First-principles data

* amorphous InGaZnO_x (In/Ga/Zn molar ratio 2/1/1), O atom (bonded to 2 In and 1 Zn; 3.71 Å from the defect) at an O vacancy holding one H (charge -1; as H on metal; the missing O was bonded to 3 In and 1 Zn; nearest metals Zn at 1.8 Å, In at 2.2 Å, In at 2.7 Å, In at 2.8 Å and In at 3.4 Å): LAK on r2SCAN geometries (remark: such values missed their lab check; a learned potential made the glass; it may ionize in a larger cell; metals trap two of the electrons, and in HSE06 such forms are almost never as stable as charge +1) ¹⁷O C_Q -1.99 MHz
* gas-phase dissociation MgCl(NMe2) → Mg(NMe2) + Cl: PBE0-D3(BJ)//ωB97X-D3(BJ) (remark: not checked against measurements) BDE(0 K) 4.68 eV
* free-standing (100) slab of antipolar orthorhombic (Pbca) HfO₂ with 6 cation layers, indexed on a 10.0 × 5.2 × 5.0 Å cell, with 2 × (O added as a peroxide) on each face per 26 Å² cell: HSE06 on r2SCAN+rVV10 geometries (remark: not checked against measurements; the k-mesh can miss a band edge) electron affinity from the bulk band edge for the surface with the higher vacuum level 4.55 eV, bulk-referenced electron affinity (lower-vacuum-level side) 3.08 eV
* β-Si3N4 (space group P63/m), interstitial Si, net spin 1 μB at charge +1 and 0 μB at charge 0: HSE06 hybrid DFT (remark: the spin is unsure) offset ΔQ of the potential energy curve minima for charge states +1 and 0 3.31 amu^½ Å, largest single-atom relaxation between charge states +1 and 0 0.44 Å
* amorphous SiO₂ with 4.1 OH/nm², MoO2Cl2 adsorbed on a full inhibitor layer of acetic acid (bound by AcOH + OH* → C2H3O2* + H2O; 3.4 per nm²), less one molecule per cell,, 1.45 nm² cell: transition-state theory on HSE06-D3(BJ)//r2SCAN+rVV10 (remark: not checked against measurements; one patch of a glass that a learned potential made; the slab has a lower form; with estimated vibrations) Arrhenius activation energy of molecular desorption at 400 °C 0.86 eV, log10 of the rate coefficient for molecular desorption in s⁻¹ at 250 °C 9.3, log10 of the rate coefficient for molecular desorption in s⁻¹ at 400 °C 11.2, log10 of the rate coefficient for molecular desorption in s⁻¹ at 550 °C 12.3
* gas-phase reaction In(CF3)Cl2 → In(CF3)Cl + Cl: PBE0-D3(BJ) In-Cl bond distance to the departing ligand in the reactant complex 2.304 Å, summed Wiberg-Mayer bond order to the departing ligand 0.93, relaxed stretching force constant of the bond being broken 223 N/m, q_Bader(leaving ligand) in the reactant -0.56 e, ΔE_elec for dissociation into unrelaxed fragments 371 kJ/mol
* the reaction Ru(CH2CHCHCH)(PhEt)* → Ru(PhEt)* + CH2CHCHCH* on Ru(10-11), PhEt: ethylbenzene: r2SCAN+rVV10//rev-vdW-DF2 (remark: the same calculation in rev-vdW-DF2 missed its lab check; the saddle has no imaginary mode on a rigid slab; the barrier may be too low, as DFT didn't follow the whole path) energy barrier for the surface reaction from the adsorbed initial state 0.28 eV
* amorphous InGaZnO_x (In/Ga/Zn molar ratio 1/1/2), Ga atom (bonded to 5 O; 3.56 Å from the defect) at interstitial H (charge -1; as H on metal; nearest metals Ga at 1.6 Å, Zn at 2.1 Å, Zn at 3.0 Å, In at 3.2 Å and Zn at 3.3 Å): LAK on r2SCAN geometries (remark: such values missed their lab check; a learned potential made the glass; usually not the lowest form at this charge; includes a lasting rearrangement of the glass) ⁷¹Ga quadrupole coupling C_Q (eQV_zz/h) 17.5 MHz
* α-Al2O3 (space group R-3c), Pd on Al's site, in its lowest form at each charge: DD-r2SCAN (remark: not checked against measurements) trace of the relaxation volume tensor for q = -1, EF at the VBM 10.7 Å3, relaxation volume (charge state -1, electron reservoir at the CBM) 2.6 Å3
* SiMe3(OMe) adsorbed on hydroxylated anatase TiO2(001), with 4.7 terminal OH per nm², coverage 0.78 per nm², intact: r2SCAN+rVV10 (remark: not checked against measurements; the real surface's reconstruction is left out) adsorption energy, negative when adsorption is favourable -0.86 eV
* the reaction SiCl3N(CH3)2* → SiCl2N(CH3)2* + Cl* on Ru/Si-terminated CsCl-type RuSi(110): rev-vdW-DF2 (remark: not checked against measurements) ΔE of reaction with adsorbates at infinite separation -0.91 eV
* Ruddlesden-Popper Ca3Zr2O7, (001) film at +2% biaxial strain, space group Cmc21, the ideal Ruddlesden-Popper cell's axes a ≤ b: r2SCAN+rVV10 (remark: not checked against measurements) lattice parameter a 4.111 Å, b lattice parameter 4.111 Å, unit-cell edge length c 19.450 Å, V/Z 164.39 Å3, average cation–anion–cation bond angle between linked octahedra 147.3 degrees
* Nb (space group No. 229), in shear on (112) along [-1-11], other stresses relaxed: r2SCAN meta-GGA (remark: the structure may change to another form before the highest stress) ρv² of the slowest elastic wave under 21% shear strain -0.1 GPa
* Cu₂O(100) model of the Cu native oxide, with 5.6 bridging OH sites per nm², (1,3-cyclohexadiene)(p-cymene)ruthenium adsorbed, 1.43 nm² cell: transition-state theory on r2SCAN+rVV10 (remark: not checked against measurements; crowded by its periodic images) Arrhenius activation energy of molecular desorption at 250 °C 1.20 eV, log10(ν_des / s⁻¹) for desorption of the intact molecule at 250 °C 18.2, log10 of the rate coefficient for molecular desorption in s⁻¹ at 150 °C 3.9, log10 of the rate coefficient for molecular desorption in s⁻¹ at 250 °C 6.7, log10 of the rate coefficient for molecular desorption in s⁻¹ at 350 °C 8.5, log10 of the rate coefficient for molecular desorption in s⁻¹ at 450 °C 9.8
* Ge (space group No. 227), substitutional Zn on the Ge site at the 30° Shockley partial dislocation, Burgers vector 1/6⟨112⟩, line along ⟨110⟩, glide plane (111), core structure: glide set, with its core atoms paired along the line, one defect per 16.1 Å of line: HSE06 on r2SCAN geometries (remark: not checked against measurements; an electronic state is unsure) equilibrium charge state q at the dislocation core for EF = E_VBM + Eg/2 -2 e, equilibrium charge state q in the bulk for EF = E_VBM + Eg/2 -2 e, Fermi level above the bulk VBM at which the defect at the core changes between charge states 0 and -1 0.22 eV, Fermi level above the bulk VBM at which the defect at the core changes between charge states -1 and -2 0.28 eV
* unsupported 8-cation-layer Hf₀.₅Zr₀.₅O₂ (011) slab cleaved from the monoclinic P21/c phase, Hf and Zr in alternate planes, in-plane lattice relaxed, with areas as cut, bare: r2SCAN+rVV10 (remark: not checked against measurements) cation layer 1–2 spacing (surface layer = 1, avg. of both sides) 1.272 Å, cation layer 2–3 spacing (surface layer = 1, avg. of both sides) 2.271 Å, cation layer 3–4 spacing (surface layer = 1, avg. of both sides) 1.491 Å, cation layer 4–5 spacing (surface layer = 1, avg. of both sides) 2.178 Å
* reaction in which solvent water hydrolyzes the Zr–N bond of a ZrF₃-NHZr(OH)₃ cluster mimicking an oxidized zirconium nitride surface, 3 further explicit waters, in pure water, hydrolysis: ωB97M-V/SMD//B3LYP-D4 (remark: this method missed its lab check; includes the metal's uptake of water; the metal may hold too few waters; forms with a further bridge, which can be much lower, were left out) reactant complex (RC) electronic energy relative to infinitely separated reactants -244.6 kJ/mol, ΔE‡ for Zr–N cleavage relative to separated reactants -163.4 kJ/mol, electronic energy of the post-reactive complex measured from the reactants at infinite separation -278.9 kJ/mol
* diamond cubic Si, substitutional tantalum impurity (Ta_Si), charge 0, spin 1/2, about D2d symmetry, nucleus: Si with 4 Si at 2.35 to 2.36 Å, 7.71 Å from the atom with the most spin, mean of 8 alike: PBEsol on HSE06 geometries (remark: the isotropic part lacks core polarization) Fermi-contact hyperfine coupling a for silicon-29 -2.87 MHz, anisotropic HF interaction constant b for ²⁹Si (defined by A∥ = a + 2b) 0.10 MHz
* O-vacancy defect near the interface of an amorphous SiO₂ film on amorphous InGaZnO₄ (model #2), 1.8 Å into the amorphous SiO2 from interface 2: HSE06 hybrid DFT (remark: one site in one model; shallow levels aren't counted) charge state stable throughout the band gap of amorphous InGaZnO₄ 2 e
* a-ZrO₂/a-Al₂O₃ stack, O atom (bonded to 2 Al at 1.74 to 1.77 Å with an angle of 112°; 4.7 Å into the amorphous Al2O3 from the interface) in a stack: PBEsol ΔSCF on HSE06 geometries (remark: atoms' shifts narrowly missed their lab check; one small model of the interface; includes this model's interface dipole) O 1s BE shift (reference: mean peak position inside the amorphous ZrO₂ film) 0.34 eV, initial-state (IS) term of the O 1s core-level shift (CLS) with the mean line inside the amorphous ZrO₂ taken as zero -0.63 eV, O 1s final-state shift vs. the mean BE inside the a-ZrO₂ layer 0.97 eV
* adsorbate-free MgO(100), reaction Mg(tfac)2* + 2 H* (on O) → Mg vacancy holding 2 H + Mg(tfac)2(g) (tfac = trifluoroacetylacetonate) at a top Mg atom (originally bonded to 5 O), 1.41 nm² cell: RPBE//r2SCAN+rVV10 (remark: not checked against measurements; a state may be metastable; crowded by its periodic images) desorption energy (E_des) of the etch product 0.20 eV
* Mo₂N (space group No. 141), freestanding 0.37-nm-thick (101)-oriented thin film, 6 atomic layers, both faces Mo-terminated and cut 0.94 Å above the next Mo/N layer: RPBE on rescaled r2SCAN geometries largest atomic moment, m_max 0.32 μ_B, lowest site magnetic moment (largest moment taken as positive) 0.00 μ_B, net total of the atom-resolved magnetic moments (6-atom cell) 0.90 μ_B
* bare TiN(100), reaction [C6H13S]* + MoO2Cl2 → Cl* + [C6H13S]MoO2Cl at a full inhibitor layer of hexanethiol (bound by HexSH → C6H13S* + ½ H2; 5.6 per nm²), 1.78 nm² cell, gas at 10 Pa: transition-state theory on rev-vdW-DF2//r2SCAN+rVV10 (remark: not checked against measurements; from a constrained structure, not a true saddle; its electronic state is in doubt; other bonds change too; the top may be a constrained point on the way into the layer; with estimated vibrations) log10 of the site-normalized net reaction rate in s⁻¹ at 250 °C, with competing channels neglected -20.0, log10 of the site-normalized net reaction rate in s⁻¹ at 400 °C, with competing channels neglected -16.0, log10 of the site-normalized net reaction rate in s⁻¹ at 550 °C, with competing channels neglected -13.4
* amorphous InGaZnO4 (cooled at 270 K/ps), O atom (neighbours Zn at 1.92 Å (which has 4 O), Zn at 2.03 Å (4 O), In at 2.09 Å (6 O), In at 2.28 Å (6 O); 1.77 Å from the defect) at an O vacancy (charge +2; the missing O was bonded to 1 In, 1 Ga and 2 Zn; nearest metals Zn at 1.6 Å, In at 2.3 Å, Zn at 2.3 Å, Ga at 2.7 Å and In at 3.4 Å): r2SCAN ΔSCF (remark: not checked against measurements; a learned potential made the glass; without the cell's charged background, about 0.2 eV higher per unit of positive charge) ΔBE(O 1s) relative to the O mean in the defect-free film 0.34 eV